Computed values

compound & space group & case & functional & remark & result \\
\hline
rhombohedral perovskite lanthanum aluminium oxide & - & $\mathrm{H_{i}}$-$\mathrm{H_{i}}$ complex & PBE0 & - & (0/2+) CTL above the VBM 3.75 eV; (2-/0) CTL above the VBM 5.80 eV \\
Os$_2$Mg$_4$LiH$_{13}$ & P6$_3$/mmc & point defect $\mathrm{Os_{i}}$ & r²SCAN with HSE06 band edges & further charges may be stable & (4-/2-) CTL above the VBM 3.40 eV; (4-/2-) CTL below the CBM 1.19 eV \\
BiSiSe$_3$ & R-3 & point defect $\mathrm{Br_{Se}}$ & HSE06 & - & (-/+) CTL above the VBM 0.84 eV; (-/+) CTL below the CBM 0.46 eV \\
trisodium arsenide (Na$_3$As) & P6$_3$/mmc & point defect $\mathrm{C_{As}}$ & HSE06 & - & (+/2+) CTL above the VBM 0.60 eV; (+/2+) CTL below the CBM 0.14 eV; (0/+) CTL above the VBM 0.71 eV; donor ionization energy (0/+) 0.03 eV \\